{"formula": "CuAgY (110) surface", "sg": "I4mm, no. 107", "case": "10.0 Å film", "xc": "r²SCAN", "surface energy [J/m²]": 1.04}
{"formula": "Ni₄La₂P₃ (100) surface", "sg": "I4̄m2, no. 119", "case": "3.9 Å film", "xc": "HSE06", "remark": "doubtful: it includes the strain energy of another functional's geometry", "surface energy [J/m²]": 1.55}
{"formula": "Ni₃PdCo₃ (100) surface", "sg": "I4mm, no. 107", "case": "6.3 Å film", "xc": "WC", "remark": "doubtful: it includes the strain energy of another functional's geometry", "surface energy [J/m²]": 2.76}
{"formula": "SrPtZn", "sg": "P-62m", "case": "(10-10) surface, 12.5 Å film", "xc": "GGA-PBEsol", "surface energy [J/m²]": 0.90}
{"formula": "Pd", "sg": "R-3m", "case": "(0001) surface, 4.5 Å film", "expt.": "Pd (fcc, Fm-3m): mean surface energy = 2.1 J/m²", "xc": "HSE06", "remark": "doubtful: it includes the strain energy of another functional's geometry", "surface energy [J/m²]": 1.22}
{"formula": "Bi₄Sc₂Ba₃ (010) surface", "sg": "C2/m, no. 12", "case": "9.9 Å film", "xc": "HSE06", "surface energy [J/m²]": 0.62}
{"formula": "Al₂ZnY₈ (100) surface", "sg": "C2/m, no. 12", "case": "8.8 Å film", "xc": "r²SCAN", "surface energy [J/m²]": 1.26}
{"formula": "AuHfN (100) surface", "sg": "I4/mmm, no. 139", "case": "7.7 Å film", "xc": "GGA-PBEsol", "surface energy [J/m²]": 1.62}
{"formula": "Pt₂YMg (110) surface", "sg": "Fm3̄m, no. 225", "case": "7.0 Å film", "xc": "GGA-PBEsol", "surface energy [J/m²]": 1.16}
{"formula": "AlV₅ (100) surface", "sg": "Cmmm, no. 65", "case": "8.6 Å film", "xc": "LDA", "remark": "doubtful: it includes the strain energy of another functional's geometry", "surface energy [J/m²]": 2.64}
{"formula": "BiSO (100) surface", "sg": "I4/mmm, no. 139", "case": "7.8 Å film", "xc": "GGA-PBEsol", "surface energy [J/m²]": 0.54}
{"formula": "In₂Mg (001) surface", "sg": "C2/c, no. 15", "case": "20.6 Å film", "xc": "r²SCAN", "surface energy [J/m²]": 0.59}
{"formula": "CeNbO4", "sg": "C2/c", "case": "(010) surface, 5.6 Å film", "xc": "GGA-PBEsol", "surface energy [J/m²]": 1.22}
{"formula": "ZnCuBa₂ (110) surface", "sg": "Amm2, no. 38", "case": "9.8 Å film", "xc": "HSE06", "remark": "doubtful: it includes the strain energy of another functional's geometry", "surface energy [J/m²]": 0.42}
{"formula": "NbMnFeAl", "sg": "F-43m", "case": "(110) surface, 10.4 Å film", "xc": "r²SCAN", "remark": "doubtful: it includes the strain energy of another functional's geometry", "surface energy [J/m²]": 1.78}
{"formula": "Mg2GeO4", "sg": "Fddd", "case": "(001) surface, 8.1 Å film", "xc": "rigid-ion Morse (force field)", "surface energy [J/m²]": 1.24}